DFT results

At the r²SCAN+rVV10 level, Fm-3m Pt(100) on top of Fm-3m CeO₂(111) (remark: this method failed a lab check: work of separation) shows a work of separation of 1.67 J m⁻².
According to r²SCAN+rVV10, Fd-3m YNi₂(110) on top of Pm-3m BaZrO₃(110) (remark: this method failed a lab check: work of separation) has a work of separation of 1.81 J m⁻².
According to r²SCAN+rVV10, R-3c Fe₂O₃(01-12) on top of R-3c Ga₂O₃(01-12), coincidence cell 2 has a work of separation of 3.09 J m⁻², a smallest cross-interface atomic separation of 1.92 Å and an interface dipole of -0.156 eV.
At the r²SCAN+rVV10 level, Fm-3m YP(100) on top of Pm-3m BaSnO₃(100), coincidence cell 2 (remark: this method failed a lab check: work of separation) shows a work of separation of 1.34 J m⁻².
At the r²SCAN+rVV10 level, Pnma YF₃(010) on top of Fm-3m ZrO₂(110) shows a work of separation of 1.19 J m⁻², a smallest cross-interface atomic separation of 2.05 Å and an interface dipole of 0.888 eV.
At the r²SCAN+rVV10 level, I4/mcm FeSn₂(110) on top of R-3 MgPdF₆(01-12) (remark: this method failed a lab check: work of separation) shows a work of separation of 3.33 J m⁻².
At the r²SCAN+rVV10 level, P21/c Pb2O3(10-1) on Fd-3m ZnGa2O4(110) shows a work of separation of 1.63 J m⁻², a smallest cross-interface atomic separation of 1.83 Å and an interface dipole of -1.16 eV.
According to r²SCAN+rVV10, P-62m Pt2Ge(10-10) on Pnma TiSi(001) has a work of separation of 3.98 J m⁻², a smallest cross-interface atomic separation of 2.26 Å and a V_CPD of 1.14 eV.
According to r²SCAN+rVV10, Pbcn Mo₂C(101) on top of P-3m1 La₂O₃(01-11) (remark: this method failed a lab check: work of separation) has a work of separation of 1.90 J m⁻².
According to r²SCAN+rVV10, Fm-3m Li₂Te(110) on top of Pm-3m Ca₃PN(110) has a work of separation of 1.05 J m⁻², a smallest cross-interface atomic separation of 1.97 Å and an interface dipole of 1.46 eV.
According to r²SCAN+rVV10, P42/nmc ZrO2(101) on R3m MoS2(0001) has a work of separation of 0.355 J m⁻², a smallest cross-interface atomic separation of 2.92 Å and an interface dipole of -0.000252 eV.
According to r²SCAN+rVV10, R-3m PtCoO₂(11-20) on top of Fm-3m ZrN(100) has a work of separation of 2.83 J m⁻², a smallest cross-interface atomic separation of 2.07 Å and a V_CPD of 2.61 eV.